Simulation summary

isolated zirconium in 3.2-nm-thick HfO2 atop 1.6-nm-thick SiO2 by HSE06 trap levels in a Markov noise model with charge-sheet steps => base-10 logarithm of the telegraph noise in µV 2.29